Simulation summary

tetragonal (P42/nmc) ZrO2, clamped to the polar phase's (111) plane at +2% biaxial strain, in its own lowest orientation; r2SCAN+rVV10; ρ: 5.971 g/cc; effective polar phonon wavenumber: 161 cm-1
TaC (tantalum(IV) carbide) (Fm-3m, no. 225), randomly distributed substitutional N on C sites, 12% of C sites, equivalent to 5.8 per 100 total lattice sites; GGA-PBEsol; mass density: 14.7 g/cc; relative volume difference from the pristine crystal with the same number of sites (uncertain by 0.5 percentage points or more): -0.4 %
polar orthorhombic (Pca21) ZrO2 with Y on 6.25% of the cation sites and Nb on 6.25% of the cation sites, (001) film at 0% biaxial strain, one quasi-random Zr28Y2Nb2O64 cell; r2SCAN+rVV10; ρ: 6.009 g/cc; effective polar phonon wavenumber: 299 cm-1
GaN (wurtzite), Li content 4.17% and Si content 8.33% of cation sites, stress-free, Ga42Si4Li2N48 SQS supercell, one configuration; r2SCAN+rVV10; ρ: 5.814 g/cc; effective polar phonon wavenumber perpendicular to c: 561 cm-1; effective polar phonon frequency (∥ c): 538 cm-1
polar orthorhombic (Pca21) HfO2 with Ti on 12.5% of the cation sites, (001) thin film under +2% biaxial strain, one quasirandom Hf28Ti4O64 supercell; r2SCAN+rVV10; ρ: 9.599 g/cc; effective polar phonon wavenumber: 254 cm-1
HfO2 in the tetragonal P42/nmc structure with Ba replacing 3.12% of the cations, charge-balanced by vacancies on 1.56% of the O sites, in-plane lattice fixed to the polar phase's (111) plane at -1% biaxial strain, most stable orientation of this phase, one Hf31BaO63 special quasirandom structure; r2SCAN+rVV10 (remark: the tetragonal cell is distorted, and is tetragonal only on average); ρ: 10.529 g/cc; effective polar phonon wavenumber: 252 cm-1
ZrO2 (tetragonal, P42/nmc) with [Y] = 6.25% of cation sites, compensating [V_O] = 1.56% of O sites and the dopants filling consecutive cation planes normal to the FE-phase b axis one by one, Zr30Y2O63 supercell, zero stress; r2SCAN+rVV10; ρ: 6.036 g/cc; effective polar phonon wavenumber: 222 cm-1
solid Al2(tBu)4(CH5N2)2 (CH5N2 has SMILES C[N-]N), molecular crystal, space group P21/c, 2 formula units per primitive cell, an ordered model of a disordered crystal; rev-vdW-DF2; mass density: 1.055 g/cc; length of the crystallographic unique axis: 11.946 angstrom
solid-state ZrCl4, chain structure, P2/c, Z = 2 (primitive cell); rev-vdW-DF2; mass density: 2.818 g/cc; length of the crystallographic unique axis: 7.379 angstrom; lowest Γ-point optical phonon wavenumber: 43 cm-1
polar orthorhombic (Pca21) HfO2, (011) film at 0% biaxial strain; r2SCAN+rVV10; ρ: 10.560 g/cc; effective polar phonon wavenumber: 312 cm-1
wz-GaN with a cation-site Lu concentration of 8.33%, (0001) thin film under +2% biaxial strain, one quasirandom Ga44Lu4N48 supercell; r2SCAN+rVV10; ρ: 6.395 g/cc; effective polar phonon wavenumber perpendicular to c: 515 cm-1; effective polar phonon frequency (∥ c): 486 cm-1
wz-ZnO with a cation-site Ca concentration of 8.33%, (0001) thin film under +1% biaxial strain, one quasirandom Zn44Ca4O48 supercell; r2SCAN+rVV10; ρ: 5.416 g/cc; effective polar phonon wavenumber perpendicular to c: 396 cm-1; effective polar phonon frequency (∥ c): 353 cm-1
monoclinic P21/c Hf0.5Zr0.5O2 doped with 6.25% Ge on the cation sites, in-plane lattice fixed to the polar phase's (001) plane at -2% biaxial strain, most stable orientation of this phase, one Hf15Zr15Ge2O64 special quasirandom structure; r2SCAN+rVV10; ρ: 8.036 g/cc; effective polar phonon wavenumber: 358 cm-1
polar orthorhombic (Pca21) HfO2 with Lu on 6.25% of the cation sites and compensating vacancies on 1.56% of the O sites, stress-free, one quasi-random Hf30Lu2O63 cell; r2SCAN+rVV10; ρ: 10.438 g/cc; effective polar phonon wavenumber: 307 cm-1
wurtzite AlN with Si on 2.08% of the cation sites and C on 2.08% of the anion sites, stress-free, one quasi-random Al47SiCN47 cell; r2SCAN+rVV10; ρ: 3.279 g/cc; effective polar phonon wavenumber perpendicular to c: 681 cm-1; effective polar phonon frequency (∥ c): 623 cm-1
Mo (molybdenum) (Im-3m, no. 229), randomly distributed N interstitials, concentration of 6.0 per 100 host sites; GGA-PBEsol; mass density: 10.3 g/cc; relative volume difference from the pristine crystal with the same number of sites (uncertain by 0.5 percentage points or more): 2.9 %
HfO2 in the tetragonal P42/nmc structure with Ca replacing 3.12% of the cations, charge-balanced by vacancies on 1.56% of the O sites, in-plane lattice fixed to the polar phase's (111) plane at +3% biaxial strain, most stable orientation of this phase, one Hf31CaO63 special quasirandom structure; r2SCAN+rVV10 (remark: the tetragonal cell is distorted, and is tetragonal only on average); ρ: 10.086 g/cc; effective polar phonon wavenumber: 269 cm-1
polar orthorhombic (Pca21) Hf0.5Zr0.5O2 with Ti on 12.5% of the cation sites, (111) thin film under 0% biaxial strain, one quasirandom Hf14Zr14Ti4O64 supercell; r2SCAN+rVV10; ρ: 7.867 g/cc; effective polar phonon wavenumber: 288 cm-1
wz-ZnO with a cation-site Be concentration of 25%, (0001) thin film under +2% biaxial strain, one quasirandom Zn36Be12O48 supercell; r2SCAN+rVV10; ρ: 5.326 g/cc; effective polar phonon wavenumber perpendicular to c: 429 cm-1; effective polar phonon frequency (∥ c): 404 cm-1
wz-AlN with a cation-site Nd concentration of 4.17%, stress-free, Al46Nd2N48 SQS supercell, one configuration; r2SCAN+rVV10; ρ: 3.561 g/cc; effective polar phonon wavenumber perpendicular to c: 646 cm-1; effective polar phonon frequency (∥ c): 588 cm-1
solid Ir(acac)3, molecular crystal, space group P21/c, 4 formula units per primitive cell, hypothetical packing copied from the Cr analogue; rev-vdW-DF2; mass density: 2.024 g/cc; length of the crystallographic unique axis: 7.390 angstrom; lowest Γ-point optical phonon wavenumber: 16 cm-1
polar orthorhombic Hf0.25Zr0.75O2 (space group 29) with cation-site Ca at 3.12% and compensating O vacancies on 1.56% of the O sublattice, stress-free, Zr24Hf7CaO63 SQS supercell, one configuration; r2SCAN+rVV10; ρ: 6.872 g/cc; effective polar phonon wavenumber: 303 cm-1
solid Ba(C2H12B2N)2(dme) (C2H12B2N has SMILES [BH3-][N+]([BH3-])(C)C), molecules joined by long bonds, space group P21/c, 4 formula units per primitive cell; rev-vdW-DF2; mass density: 1.383 g/cc; length of the crystallographic unique axis: 17.208 angstrom
Hf0.5Zr0.5O2 in the tetragonal P42/nmc structure with Ga replacing 6.25% of the cations, charge-balanced by vacancies on 1.56% of the O sites, in-plane lattice fixed to the polar phase's (111) plane at +2% biaxial strain, most stable orientation of this phase, one Hf15Zr15Ga2O63 special quasirandom structure; r2SCAN+rVV10 (remark: the tetragonal cell is distorted, and is tetragonal only on average); ρ: 7.995 g/cc; effective polar phonon wavenumber: 219 cm-1
TiC (titanium(IV) carbide) (Fm-3m, no. 225), randomly distributed substitutional N on C sites, 24% of C sites, equivalent to 12.0 per 100 total lattice sites; GGA-PBEsol; mass density: 5.13 g/cc; relative volume difference from the pristine crystal with the same number of sites (uncertain by 0.5 percentage points or more): -1.5 %
Pca2₁ ZrO2 with Y on 6.25% and Ta on 6.25% of the cation sites, stress-free, Zr28Y2Ta2O64 SQS supercell, one configuration; r2SCAN+rVV10; ρ: 6.282 g/cc; effective polar phonon wavenumber: 302 cm-1
CoSi (cobalt monosilicide) (P213, no. 198), randomly distributed H interstitials, concentration of 3.1 per 100 host sites; GGA-PBEsol; mass density: 6.80 g/cc; relative volume difference from the pristine crystal with the same number of sites (uncertain by 0.5 percentage points or more): 0.8 %
solid-state Mn(CO)5H, C2/c molecular crystal with 4 formula units in the primitive unit cell; rev-vdW-DF2; mass density: 1.819 g/cc; length of the crystallographic unique axis: 6.219 angstrom; lowest Γ-point optical phonon wavenumber: 21 cm-1
polar orthorhombic Hf0.5Zr0.5O2 (space group 29) with cation-site Gd at 6.25% and compensating O vacancies on 1.56% of the O sublattice, stress-free, Hf15Zr15Gd2O63 SQS supercell, one configuration; r2SCAN+rVV10; ρ: 8.208 g/cc; effective polar phonon wavenumber: 301 cm-1
HfO2 in the tetragonal P42/nmc structure with Mg replacing 3.12% of the cations, charge-balanced by vacancies on 1.56% of the O sites, in-plane lattice fixed to the polar phase's (001) plane at -1% biaxial strain, most stable orientation of this phase, one Hf31MgO63 special quasirandom structure; r2SCAN+rVV10 (remark: the tetragonal cell is distorted, and is tetragonal only on average); ρ: 10.387 g/cc; effective polar phonon wavenumber: 264 cm-1
solid Pd(C12H28NP2Te2)2 (C12H28NP2Te2 has SMILES CC(C)P(=[Te])(N=P([Te-])(C(C)C)C(C)C)C(C)C), 1 formula unit per primitive cell of the P-1 molecular crystal; rev-vdW-DF2; mass density: 1.993 g/cc
wz-Al0.67Sc0.33N with a cation-site Gd concentration of 12.5%, stress-free, Al26Sc16Gd6N48 SQS supercell, one configuration; r2SCAN+rVV10; ρ: 4.247 g/cc; effective polar phonon wavenumber perpendicular to c: 558 cm-1; effective polar phonon frequency (∥ c): 439 cm-1